formula, case, method, remark, result
O vacancy holding one H in amorphous In-Ge oxide (In:Ge = 5:1), "q = 0, H–In = 1.82 and 2.41 Å, nearest O at 2.67 Å from H", DFT-r2SCAN, a learned potential made the glass, net Bader charge of H -0.44 e
an extra H atom in amorphous Ta50Si20N30, "in one cell, at the highest saddle of the easiest endless path, with nearby atoms Si 1.53, Ta 2.23, Ta 2.41 Å away", DFT-r2SCAN, a learned potential made the glass, q_Bader(H) -0.63 e; approximate partial atomic volume of hydrogen 2.4 Å³; Δr_max over all host atoms (found for N) 0.22 angstrom
"substitutional hydrogen on an oxygen site, H_O, in amorphous indium gallium tin oxide (In:Ga:Sn = 1:1:1)", "total charge 0, r(Ga–H) = 1.58 Å, r(H···O) = 2.47 Å to the nearest O", DFT-r2SCAN, a learned potential made the glass, net Bader charge of H -0.41 e
"substitutional hydrogen on an oxygen site, H_O, in amorphous gallium tin zinc oxide (Ga:Sn:Zn = 1:2:4)", "total charge 0, r(H–Ga) = 1.59 Å, r(H–Zn) = 2.04 Å, r(H···O) = 2.65 Å to the nearest O", DFT-r2SCAN, a learned potential made the glass, net Bader charge of H -0.40 e